Calculated properties

With DFT-PBE, we obtain for Ge_Al in 3C-aluminium nitride (1 in 27) a substitution energy of 4.0 eV.
Calculations on CoNiAl2 [P4/mmm] with DFT-PBE yield a density of states within about 0.2 eV of the Fermi level of 0.462 states/eV per atom, a mean Fermi velocity of 4.883 10⁵ m/s, a spin polarisation near the Fermi level of 19.28 % and a largest spin moment on one atom of 0.520 μB.
With DFT-PBEsol, we obtain for the (100) face of Ge2NiPd [Pmn2_1] (7.0 Å film) a work function of 4.6 eV.
With DFT-r2SCAN, we obtain for v_Ge^0 (site 1 of 4) in ordered Ge0.4Si0.6 [R3m] (40-atom cell, Ge-rich) (remark: doubtful: it includes the strain energy of another functional's geometry) a defect formation energy of 3.8 eV.